formula	symmetry	case	method	remark	result	expt.
tetragonal Pt2CoZr	No. 139	-	AM05	doubtful: it includes the strain energy of another functional's geometry	energy of formation -0.71 eV per atom	-
rhombohedral Bi2Sb2Te3(11-20)	No. 166	4.4 Å film	rSCAN	doubtful: it includes the strain energy of another functional's geometry	surface energy 0.26 J/m²	-
CaAuZn2Ge	I4mm	neutral Ca-on-Au antisite, 25-atom cell	r²SCAN+SOC	-	density of states within about 0.4 eV of the Fermi level 0.306 states/eV per atom	-
bcc vanadium	-	substitutional Sb (Sb_V), 1 in 32	MGGAC	-	density of states within about 0.4 eV of the Fermi level 1.420 states/eV per atom	-
tetragonal Fe2Ge3	No. 116	neutral Fe vacancy (V_Fe) (site 3 of 3), 40-atom cell	HSE06	-	calculated widest gap near the Fermi level 0.359 eV; calculated gap between filled and empty levels 0.359 eV	-
orthorhombic Ga3Ru2Ca(110)	No. 63	12.1 Å film	r²SCAN	-	surface energy 1.43 J/m²	-
La2CoPdC	P4/mmm	-	r²SCAN	-	lattice constant a 5.318 Å; lattice constant c 3.597 Å	-
tetragonal Sc4La2Ge3O2	No. 139	substitutional C on the O site (C_O), 1 in 6	r²SCAN	-	lattice constant a 4.354 Å; lattice constant c 23.77 Å; mean distance from the doped site to its 4 nearest neighbours 2.184 Å; change in volume per atom 1.240 %	-
monoclinic Al6NP4As	No. 6	substitutional Si on the P site (Si_P) (site 4 of 4), 1 in 8	r²SCAN	-	lattice constant a 6.499 Å; lattice constant b 3.770 Å; lattice constant c 9.348 Å; mean distance from the doped site to its 4 nearest neighbours 2.394 Å; change in volume per atom 1.067 %	-
ScZnIn	P63mc	(11-20) surface, 6.7 Å film	BEEF-vdW	doubtful: it includes the strain energy of another functional's geometry	surface energy 1.13 J/m²	-
hexagonal Al9Ni2Ba	No. 191	substitutional Ag on the Ni site (Ag_Ni), 1 in 4	LAK	doubtful: it includes the strain energy of another functional's geometry	substitution energy 3.22 eV	-
rhombohedral HfSn2SiO6	No. 146	isolated sheet, 1 layer	rVV10	-	cleavage energy 0.34 J/m²	-
triclinic Cs2SbSnH	No. 2	neutral Cu interstitial defect (Cu_i), 30-atom cell	PBEsol	-	net spin moment of the cell 1 μB; largest spin moment on one atom 0.151 μB	-
triclinic Al2GaInB2P6	No. 1	-	PBEsol	-	Vickers hardness (empirical estimate) 8.966 GPa; longitudinal speed of sound in a polycrystal 7.136 km/s; transverse speed of sound in a polycrystal 4.128 km/s; elastic Debye temperature 523.4 K	-
GeSi8C	R3m	(11-20) surface, 7.4 Å film	PBEsol	-	work function 4.99 eV	-
tetragonal In5IrZr	No. 123	neutral Ir vacancy (V_Ir), 28-atom cell, from the pure elements	r²SCAN	-	defect formation energy 1.21 eV	-
hexagonal Ag5Pt	No. 189	-	PET-OMAD-S (machine-learned potential)	-	bulk modulus 131 GPa	-
tetragonal Pt2YCa	No. 123	neutral Ca vacancy (V_Ca), 32-atom cell, from the pure elements	PBEsol	-	defect formation energy 2.82 eV	-
orthorhombic SnInAg2Ba(010)	No. 44	9.6 Å film	PBEsol	-	density of states within about 0.2 eV of the Fermi level 0.505 states/eV per atom	-
orthorhombic Ga3Sr2	No. 63	-	PBEsol	-	lowest optical phonon at the zone centre (negative if imaginary) 48.75 cm⁻¹	-
tetragonal Zn2ScGe	No. 123	neutral Ge vacancy (V_Ge), 32-atom cell, from the pure elements	MS-PBEl	doubtful: it includes the strain energy of another functional's geometry	defect formation energy 1.91 eV	-
tetragonal Ga2AgNaS4	No. 82	neutral Ga vacancy (V_Ga) (site 1 of 2), 32-atom cell	PBEsol+D3	-	net spin moment of the cell 3 μB; largest spin moment on one atom 0.432 μB	-
monoclinic ZnInScSe3(010)	No. 11	5.8 Å film	HSE06	-	ionization potential 4.98 eV	-
monoclinic Sn3TiSSe7	No. 6	substitutional As on the Se site (As_Se) (site 3 of 7), 1 in 14	LDA	doubtful: it includes the strain energy of another functional's geometry	substitution energy 1.42 eV	-
trigonal PtHfS2Se2	No. 164	substitutional Br on the Se site (Br_Se), 1 in 8	LDA	doubtful	net spin moment of the cell 0.000 μB; largest spin moment on one atom 0.000 μB	-
trigonal NiNaO6I	No. 149	-	r²SCAN+rVV10	-	calculated widest gap near the Fermi level 1.736 eV; calculated gap between filled and empty levels 1.736 eV	-
orthorhombic HfBaSe3	No. 63	-	HISS	-	calculated band gap 1.28 eV	-
tetragonal CdSiP2 (cadmium silicon phosphide)	No. 122	substitutional Cr on the Cd site (Cr_Cd), 1 in 10	TM	-	calculated widest gap near the Fermi level 0.649 eV; calculated gap between filled and empty levels 0.649 eV	undoped CdSiP2 (chalcopyrite, I-42d): band gap 2.2 eV (298 K)
cubic ordered ScTe0.75Se0.25	No. 221	-	r²SCAN	-	energy of formation -1.36 eV per atom	-
In2GaTe3	P-3m1	neutral In vacancy, 24-atom cell, from the pure elements	PET-MAD-S 1.6 (machine-learned potential)	-	defect formation energy 0.37 eV	-
rhombohedral W4Ti3(0001)	No. 166	19.0 Å film	BEEF-vdW	-	density of states within about 0.2 eV of the Fermi level 0.955 states/eV per atom	-
NiZrF6	R-3	neutral Ni vacancy, 32-atom cell	HLE16	doubtful	net spin moment of the cell 8.003 μB; largest spin moment on one atom 1.849 μB	-